1. non-crystalline Ti<sub>60</sub>Si<sub>15</sub>N<sub>25</sub>, melt-quench model: r2SCAN on PBEsol geometries (remark: a learned potential made the glass) rough share of the projected density of states at the Fermi level (on Ti) 95 %, rough share of the projected density of states at the Fermi level (on Si) 2 %, rough share of the projected density of states at the Fermi level (on N) 3 %
2. Al on the Si site at the coincidence interface between tetragonal WSi<sub>2</sub>(110) and Ti-terminated TiN(111), solute coverage 1 atom per 0.71 nm², 4:9 coincidence cell, 0.2° rotation, TiN strained 1.2% and 0.4%: DFT (r2SCAN) (remark: not checked against measurements; an idealized interface, with no sites tried inside the TiN) segregation energy from a substitutional site in bulk WSi2 (negative if bound) (most stable site) 0.12 eV
3. a-SiCN:H with 21 at.% H (modeled as Si<sub>46</sub>N<sub>32</sub>C<sub>26</sub>H<sub>28</sub>), reaction Si-C + H2 → Si-H + H-C of one molecule with one Si-C bond, at one 2.03 Å Si–C bond selected for a low transition-state energy, attacked Si coordinated by 2 N and 2 C, leaving C by 4 Si at 112°, 121° and 131° to that bond: transition-state theory on r2SCAN+rVV10 (remark: not checked against measurements; the glass is a bond-switching model; other bonds change too; no tunnelling or back reaction) log10 of the prefactor in s⁻¹ (including the zero-point term, 25 °C) 12.3, log10 of the prefactor in s⁻¹ (including the zero-point term, 400 °C) 12.0, log10 of the prefactor in s⁻¹ (including the zero-point term, 900 °C) 11.8
4. m-O<sub>2</sub>Zr, arsenic at the oxygen position, 3-coordinate O site, mean O–Zr bond length 2.09 Å, spin-only moments 1 μB (charge 0) and 0 μB (charge -1): HISS (remark: it has rearranged away from the named sites; one charge is never the lowest (negative U); such barriers missed their lab check, and real ones can be far lower) classical capture barrier from the configuration-coordinate curves (electron capture at charge 0) 0.37 eV, Marcus capture barrier (electron capture at charge 0) 0.37 eV